1. AgCuSe (space group Cmcm): r2SCAN meta-GGA 4d orbital population per Ag atom (occupied states) 9.8, barycentre of the filled part of the Ag 4d band referenced to the valence band edge Ev -4.75 eV, 3d orbital population per Cu atom (occupied states) 9.8, barycentre of the filled part of the Cu 3d band referenced to the valence band edge Ev -2.78 eV, 4p orbital population per Se atom (occupied states) 4.9, barycentre of the filled part of the Se 4p band referenced to the valence band edge Ev -4.42 eV
2. AgCu2SbTe4 (space group I-42m): r2SCAN+rVV10 4d orbital population per Ag atom (occupied states) 9.9, centre of gravity of the occupied Ag 4d states with respect to the Fermi energy -4.37 eV, 3d orbital population per Cu atom (occupied states) 9.8, centre of gravity of the occupied Cu 3d states with respect to the Fermi energy -2.65 eV, 5s orbital population per Sb atom (occupied states) 1.7, centre of gravity of the occupied Sb 5s states with respect to the Fermi energy -10.48 eV
3. WNiP2 (space group P63/mmc): r2SCAN meta-GGA 5d orbital population per W atom (occupied states) 5.2, centre of gravity of the occupied W 5d states with respect to the Fermi energy -3.88 eV, 3d orbital population per Ni atom (occupied states) 8.8, centre of gravity of the occupied Ni 3d states with respect to the Fermi energy -3.12 eV, 3p orbital population per P atom (occupied states) 3.6, centre of gravity of the occupied P 3p states with respect to the Fermi energy -5.20 eV
4. Pt2ZnIn (space group I4/mmm): r2SCAN meta-GGA 5p orbital population per In atom (occupied states) 2.5, centre of gravity of the occupied In 5p states with respect to the Fermi energy -4.75 eV
5. Ba3CdO6Ru (space group R-3c): r2SCAN meta-GGA 2p orbital population per O atom (occupied states) 5.1, barycentre of the filled part of the O 2p band referenced to the valence band edge Ev -3.36 eV
6. K2O5Zr2 (space group Pnna): r2SCAN meta-GGA 3p orbital population per K atom (occupied states) 6.0, barycentre of the filled part of the K 3p band referenced to the valence band edge Ev -11.96 eV, 4d orbital population per Zr atom (occupied states) 1.8, barycentre of the filled part of the Zr 4d band referenced to the valence band edge Ev -2.51 eV, 2p orbital population per O atom (occupied states) 5.0, barycentre of the filled part of the O 2p band referenced to the valence band edge Ev -1.50 eV
7. CdH2O8S2 (space group P2_1/c): r2SCAN+rVV10 4d orbital population per Cd atom (occupied states) 10, barycentre of the filled part of the Cd 4d band referenced to the valence band edge Ev -5.70 eV, 1s orbital population per H atom (occupied states) 0.4, barycentre of the filled part of the H 1s band referenced to the valence band edge Ev -8.43 eV, 3p orbital population per S atom (occupied states) 1.3, barycentre of the filled part of the S 3p band referenced to the valence band edge Ev -6.22 eV
8. F9Hg2Rb3Zn (space group P-3m1): r2SCAN meta-GGA 2p orbital population per F atom (occupied states) 5.8, barycentre of the filled part of the F 2p band referenced to the valence band edge Ev -2.82 eV
9. Pd2Au3Bi4 (space group C2/m): r2SCAN meta-GGA 6p orbital population per Bi atom (occupied states) 3.1, centre of gravity of the occupied Bi 6p states with respect to the Fermi energy -3.27 eV
10. PbPdSm (space group P-62m): r2SCAN meta-GGA 6p orbital population per Pb atom (occupied states) 2.8, centre of gravity of the occupied Pb 6p states with respect to the Fermi energy -2.59 eV
11. Cu3Ga2Ti4 (space group C2/m): r2SCAN meta-GGA 3d orbital population per Ti atom (occupied states) 3.0, centre of gravity of the occupied Ti 3d states with respect to the Fermi energy -1.72 eV, 3d orbital population per Cu atom (occupied states) 9.6, centre of gravity of the occupied Cu 3d states with respect to the Fermi energy -3.53 eV, 4s orbital population per Ga atom (occupied states) 1.3, centre of gravity of the occupied Ga 4s states with respect to the Fermi energy -7.02 eV
12. B3MoNiW2 (space group Cmcm): r2SCAN meta-GGA 5d orbital population per W atom (occupied states) 4.9, centre of gravity of the occupied W 5d states with respect to the Fermi energy -4.00 eV, 4d orbital population per Mo atom (occupied states) 5.2, centre of gravity of the occupied Mo 4d states with respect to the Fermi energy -4.01 eV, 3d orbital population per Ni atom (occupied states) 8.7, centre of gravity of the occupied Ni 3d states with respect to the Fermi energy -3.15 eV